Computed values

At the DFT (PBE) level, CsRbTeI6 [F-43m] (+1.5% uniaxial strain along [001]) shows an energy difference ΔE with respect to the unstrained lattice of 0.238 meV/atom and a uniaxial normal stress (compression negative) of 0.116 GPa.
At the SevenNet-0+D3(BJ) (machine-learned potential) level, ordered AuCl0.5Br0.5 [I41md] ((001) in-plane biaxial strain of -3.6%, no out-of-plane cell relaxation) shows an energy difference ΔE with respect to the unstrained lattice of 10.41 meV/atom and an avg. in-plane stress (+ = tension) of -1.722 GPa.